Simulation summary

| compound | symmetry | functional | remark | ΔHf [eV/atom] |
|---|---|---|---|---|
| LaNi2Si2N | P4/mmm, No. 123 | r2SCAN | doubtful: it includes the strain energy of another functional's geometry | -0.46 |